Pd5SnTe2 (I4/mmm) by rVV10 → D(E) averaged from about 0.2 eV below to about 0.2 eV above E$_{F}$ 0.409 states/eV per atom, Hill-averaged shear modulus G$_{H}$ 31.84 GPa, Young's modulus (Voigt–Reuss–Hill average) 80.02 GPa, second-order elastic constant C$_{11}$ 104.9 GPa, second-order elastic constant C$_{12}$ 43.81 GPa, second-order elastic constant C$_{13}$ 36.89 GPa
Ti$_{6}$Ru$_{7}$Al$_{16}$ (Fm$\bar{3}$m), neutral ruthenium vacancy defect (site 2 of 2), 29-atom simulation cell by GGA-PBEsol → D(E) averaged from about 0.4 eV below to about 0.4 eV above E$_{F}$ 0.712 states/eV per atom
TiSn4S7Se3 (P3m1) by PBEsol+DMFT → largest screened d-shell local moment in the paramagnetic phase 0.000 μB, maximum equal-time d-shell moment 1.431 μB
Ba$_{2}$HfZrO$_{6}$ (Fm$\bar{3}$m), neutral hafnium self-interstitial, 40-atom simulation cell by WC (remark: doubtful: the moment doesn't fit the electron count, so bands are partly filled on this k-mesh) → total spin moment per cell 1.785 μB, maximum site-projected spin moment 0.762 μB